DFT results

| Compound | Space group | Case | Method | Remark | Result |
|---|---|---|---|---|---|
| Mo₅Si₃ | I4/mcm | Si_Mo, the 16k Mo site | RPBE + defect scattering theory | not checked against measurements | orientationally averaged specific residual resistivity (dilute limit) 41.2 μΩ cm per at.% |
| monoclinic HfO₂ | P2₁/c | Zr_Hf-Vac_O associate, on the O site with 4 Hf neighbours at a mean 2.20 Å, net spin 0 μB at charge 0 and 1 μB at charge -1 | HISS | the host also self-traps holes; such values missed their lab check | vertical emission energy for radiative hole capture at charge state -1 4.99 eV |
| reaction SeHCl(g) + e⁻ → SeH(g) + Cl⁻(g) | - | - | PBE0-D3(BJ)//ωB97X-D3(BJ) | not checked against measurements | thermodynamic energy threshold E_thr at 0 K -0.97 eV |
| isolated neutral Mg–Mn atom pair | - | lowest electronic state found, the interaction energy over the bare nuclei's repulsion | scalar-relativistic r2SCAN | not checked against measurements | screening function χ at an internuclear separation of 0.45 Å 0.0878; screening function χ at an internuclear separation of 0.5 Å 0.0714; screening function χ at an internuclear separation of 0.6 Å 0.0497; screening function χ at an internuclear separation of 0.7 Å 0.0366; screening function χ at an internuclear separation of 0.8 Å 0.0273; screening function χ at an internuclear separation of 0.9 Å 0.0199 |
| CO* on Rh(111) at a CO precoverage of 9.9 nm⁻² | - | 1.01 nm² cell | r2SCAN+rVV10//rev-vdW-DF2 | the same calculation in rev-vdW-DF2 missed its lab check on clean surfaces; the slab's lower magnetic state isn't used | adsorption energy (negative values indicate binding) -1.77 eV; E_ads − E_ads(clean surface), positive if weaker 0.53 eV |
| WCl₅ on dried a-SiO₂, free OH density 1.4 × 10¹⁴ cm⁻², with strained, exposed Si | - | coverage 0.69 per nm², reacted: its W on 1 O, 1 of its Cl on 1 Si, inserted into a surface bond, and in the surface 1 Si-O bond opened | r2SCAN+rVV10 | this method missed its lab check; one small patch, and a learned potential made the glass; the surface is metastable, as it has a lower form; other products may be lower | energy change on reactive adsorption of the gas-phase molecule (negative if exothermic) -2.11 eV |
| amorphous Si3N4 with 4.3 NH2 and 4.3 NH per nm² | - | reaction ZrCp(NMe2)3 → ZrC11H23N3* (in which the surface's N-Si bond parts; ZrCp(NMe2)3 = (cyclopentadienyl)tris(dimethylamido)zirconium), 1.16 nm² cell, gas at 10 Pa | transition-state theory on ωB97M-V//r2SCAN+rVV10 | r2SCAN+rVV10 missed its lab check on sticking probabilities; its edge-sharing tetrahedra may be unusually reactive; one patch of a glass that a learned potential made; other bonds change too; the slab has a lower form; with estimated vibrations | lg(r_net / s⁻¹) per site, competing pathways excluded, T = 150 °C -9.5; lg(r_net / s⁻¹) per site, competing pathways excluded, T = 250 °C -8.5; lg(r_net / s⁻¹) per site, competing pathways excluded, T = 350 °C -7.8; lg(r_net / s⁻¹) per site, competing pathways excluded, T = 450 °C -7.3 |
| bare Ru(0001) | - | (cyclopentadienyl)tris(dimethylamido)hafnium adsorbed on a full inhibitor layer of ethanol (bound by EtOH → C2H5O* + ½ H2; 5.7 per nm²), 1.57 nm² cell | transition-state theory on r2SCAN+rVV10 | not checked against measurements; with estimated vibrations | log10 of the molecular desorption rate constant in s⁻¹ at 150 °C 12.8 |
| amorphous In-Zn oxide (In:Zn = 2:1) | - | O atom (bonded to 1 In and 3 Zn; 3.28 Å from the defect) at an O vacancy (charge 0; the missing O was bonded to 3 In; nearest metals In at 1.4 Å, In at 2.1 Å, In at 2.4 Å, In at 3.3 Å and In at 3.3 Å) | r²SCAN | such values missed their lab check; a learned potential made the glass | NQCC C_Q for ¹⁷O 2.01 MHz; quadrupole asymmetry parameter η 0.64 |
| 3C-SiC | - | F_C, charge +1, F relaxed off the site | r²SCAN | its structure depends on the supercell's size | length of each of the 2 shortest F–Si contacts, counting neighbors of F and of its unrelaxed position 1.79 Å; spring constant for stretching between fluorine and each of the 2 closest silicon atoms adjacent to it or to its initial position 2.8 eV/Å²; fluorine–silicon separation for the 3rd to 4th closest Si atoms in the combined coordination environment of F and its starting site 2.57 Å; F–Si stretching force constant for the 3rd to 4th nearest Si among the neighbors of F and of its initial site 2.3 eV/Å² |
| gas-phase dissociative ionization e⁻ + Sb(OEt)3 → Sb(OEt)2 + OEt⁺ (rearranged) + 2 e⁻ | - | - | B2GP-PLYP-D3(BJ)//ωB97X-D3(BJ) | not checked against measurements | thermodynamic energy threshold E_thr at 0 K 9.57 eV |
| Pt | Fm3̄m | Au_Pt at the unstable stacking fault along the 1/6[112̄] slip path on (111) | PBEsol on r2SCAN geometries | not checked against measurements | ΔE_seg (site adjacent to the fault plane, nearest position, negative = segregation favored) -0.065 eV |